Mn on Al's site in wurtzite AlN (P63mc) (neutral, 4 unpaired electrons) was studied in DFT (PBEsol) (remark: sensitive to a small gap between the defect's levels), where its spring constant for stretching between manganese and the closest nitrogen atom equals 9.9 eV/Å² and its bond-stretching force constant between manganese and each of its 2nd to 4th closest nitrogen atoms equals 5.9 eV/Å².